Computed values

r2SCAN predicts that carbon diffusion along the Σ9 (114)[1-10] symmetric tilt grain boundary in bcc Mo (remark: this method missed its lab check) has a migration barrier of the interstitial C (along [1-10]) of 1.65 eV and a migration barrier of the interstitial C (along [22-1]) of 3.46 eV.